Computed values

compound; system; functional; Al-N WBO (bond to leaving group); IAO net charge q(Al) of the central atom [e]; partial charge on the leaving nitrogen from intrinsic atomic orbital analysis [e]; WBI(Al–Br, forming)
first TS of the aqueous AlCl₂(H₂O)-NH₂ + HBr reaction (Al-N bond breaking, cluster model of AlN); "3 further explicit waters, etchant at 1 mol/L, its parts already together, a path on which the metal first binds the new group; at this point: Al-Br forms"; ωB97M-V/SMD//B3LYP-D4; 0.39; 1.12; -0.81; 0.33